{"compound": "Ru(0001) with a quarter monolayer of atomic oxygen adsorbed at hcp hollows in a (2×2) arrangement", "system": "surface Ru atom (bonded to O and 9 Ru, and to N of the adsorbate; 1.1 Å below the adsorbate-free surface's top heavy atom; one of 2 alike) beside the adsorbed product of the step N2H4 → NHNH2* + H* (N2H4 dissociates at a bond to H), areal coverage of 0.99 per square nanometer", "method": "RPBE ΔSCF on r2SCAN+rVV10 geometries", "remark": "the product may have lower forms", "Fermi-referenced Ru 3d5/2 XPS binding energy calibrated to a single measured peak [eV]": 280.31, "Ru 3d5/2 core-level shift with respect to the substrate line [eV]": 0.31}